DFT results

formula, space group, system, method, remark, result, experimental value
silicon carbide (SiC), P6̄m2, "+2% uniaxial strain along [1-100], other dimensions held", GFN1-xTB (tight binding), doubtful, harmonic average of the effective mass of holes over crystal directions 1.777 m0, "unstrained SiC (4H, P63mc): hole mass 1 m_e (density-of-states)"
VSiC₂, P3m1, -, AM05, -, volume 10.9 Å³/atom, -
HgPbSe₂, -, "atomically thin sheet, +0.75% biaxial strain in its plane", LDA, -, effective mass of electrons 0.05 m0, -
ZrSi5N8, I-4, -, PBEsol, -, theoretical band gap 3.27 eV, -
Al₂Ga₃InN₆, Cm, "+2% uniaxial strain along [010], other dimensions held", RPBE, -, effective mass of electrons 0.19 m0, -
RhRu₉, P6̄m2, +2.4% biaxial strain in the (0001) plane, PBEsol, -, electronic density of states near the Fermi level (within about 0.2 eV) 0.885 states/eV per atom; E_strain 30.89 meV atom⁻¹; mean in-plane stress σ_∥ (positive = tensile) 14.81 GPa, -
W2SSe3, -, "sheet, +3% uniaxial strain in its plane, at right angles to a shortest lattice vector, other dimensions held", PET-OMat-S (machine-learned potential), -, E_strain 9.759 meV atom⁻¹; uniaxial stress as force per unit width (positive for tension) 3.265 N/m, -
SnInAg₂, P3m1, +1.6% biaxial strain in the (0001) plane, PBEsol, -, strain perpendicular to the (0001) plane -1.630 %, -
GaIn₄P₂Sb₃, R3m, +2.4% uniaxial strain along [0001], PET-OMat-S (machine-learned potential), -, volume 31.4 Å³/atom, -
AlBN₂, Cm, "+1.6% biaxial strain in the (100) plane, other dimensions held", PBEsol, -, theoretical band gap 2.73 eV, -
TaRuBa₂O₆, P4/mmm, -, PBEsol, -, electronic density of states near the Fermi level (within about 0.2 eV) 0.319 states/eV per atom; spin polarization near E_F -23.82 %; maximum spin magnetic moment on a single atom 0.510 Bohr magnetons, -
ordered Sn₀.₄Si₀.₁Ge₀.₅, Imm2, -1.5% biaxial strain in the (001) plane, rev-vdW-DF2, -, theoretical band gap 0.00 eV, -